Ag₃SCl₂ (space group Immm) was studied in DFT-PBEsol, where its density of states N(E) averaged over approximately EF ± 0.2 eV equals 0.375 states/eV per atom. Within rigid-ion Morse (force field), baddeleyite (zirconia) (uniaxial strain ∥ [001]: -4.5%) is found to have a strain energy per atom of 16.58 meV atom⁻¹ and a uniaxial stress (tension positive) of -10.55 GPa. Within optB88-vdW, CaCu3O4 (space group Cmmm) is found to have a density of states N(E) averaged over approximately EF ± 0.2 eV of 0.297 states/eV per atom, a spin polarization near EF of -0.46 % and a maximum spin magnetic moment on a single atom of 0.214 μ_B. Ca3YTe4 (space group Cmmm) was studied in DFT (r2SCAN), where its enthalpy of formation equals -1.81 eV per atom. Within DFT (r2SCAN), Cu₃AgPt₂ (space group P4/mmm) is found to have an enthalpy of formation of -0.09 eV per atom. Within rVV10, C₆H₈N₂O₂Se (space group P2₁/c) is found to have a CBM effective mass of 1.27 m_e. Within DFT (r2SCAN), Pt2Pd3Si4 (space group P3m1) (at 10 GPa) is found to have an atomic volume of 15.1 A^3/atom. Within DFT (r2SCAN), Ga4AlBAs6 (space group P3m1) (+1% biaxial strain in the (11-20) plane) is found to have an atomic volume of 21.6 A^3/atom.